Simulation summary

PBEsol run on rhombohedral ZnGeN2 (11-20) surface in R3m, 4.8 Å thick finished: theoretical smallest direct gap = 0.839 eV [experimental value: bulk ZnGeN2 (Pna21): band gap = 3.4 eV (photoluminescence)]
vdW-DF2 run on VWS2Se2, 2D form (remark: doubtful) finished: work function = 5.9 eV